First-principles data

hexagonal cobalt metal (No. 194), (0001) cleavage through a layer of substitutional Re on Co sites, Re areal density 4.78 nm⁻², i.e. 1 per 4 in-plane primitive cells, uncharged cell, interlayer spacing 1.98 Å at the cut by PBEsol -> largest atomic magnetic moment (at a rigid opening of 2.2 Å) 1.77 μB, largest atomic magnetic moment (rigidly separated, far apart) 1.76 μB